Calculated properties

tetragonal ScCoO₃ (No. 99), at 3 GPa; PBE; magnetic moment 0.4 μB per atom
tetragonal In₂PAs (No. 115), under uniaxial strain of +3% in the [100] direction; PBE+D3; atomic volume 28 Å³ per atom
monoclinic MnFe₂ (No. 12); PBEsol (remark: doubtful); magnetic moment 0.0 μB per atom
trigonal LaLuO₃ (lanthanum lutetium oxide) (No. 156); PBEsol (remark: without LO-TO splitting); highest phonon wavenumber at q = 0 (without LO–TO splitting) 528 cm^-1
hexagonal SnGe₃ (No. 186), under uniaxial strain of +1.5% in the [0001] direction; LDA; atomic volume 26 Å³ per atom
trigonal HfSnS₂Se₂ (No. 156), (0001) in-plane biaxial strain of +2%; HSE06@PBE; theoretical energy band gap 1.1 eV
rhombohedral Sn₇C₃Ge₄ (No. 160); vdW-DF-C09; formation energy from the elements 0.6 eV per atom
In2GaAlP4 (P1), Cm order with 46% unlike pairs; GFN1-xTB (tight binding); atomic volume 24 Å³ per atom